Calculated properties

## NaIrS2 in R3m
WC results
hole mass (harmonic mean over directions): 0.971 m_e

## PtPdK4S4 in #8
r²SCAN-L results
remark: doubtful
hole mass (harmonic mean over directions): 1.669 m_e

## ordered Ge1.5Sn0.5O3 in #148
DFT (r2SCAN) results
remark: doubtful
hole mass (harmonic mean over directions): 1.332 m_e
shear modulus (Hill average): 84.69 GPa
Young's modulus (Hill average): 209.7 GPa
elastic constant C11: 285.8 GPa
elastic constant C12: 101.4 GPa

## B4P2AsSb in #115
DFT (PBEsol) results
hole mass (harmonic mean over directions): 0.249 m_e
shear modulus (Hill average): 126.0 GPa
Young's modulus (Hill average): 292.2 GPa
elastic constant C11: 329.4 GPa
elastic constant C12: 25.00 GPa

## SnSr6S8 in #225
SCAN results
hole mass (harmonic mean over directions): 0.661 m_e

## SrLiSb in #129
r²SCAN+SOC results
remark: doubtful
hole mass (harmonic mean over directions): 0.277 m_e

## Ba2La2O2SeS2 in C2/m
DFT (r2SCAN) results
remark: doubtful: two programs disagree under PBEsol
hole mass (harmonic mean over directions): 1.013 m_e

## TiSi3C4 in #156
LMBJ results
hole mass (harmonic mean over directions): 0.732 m_e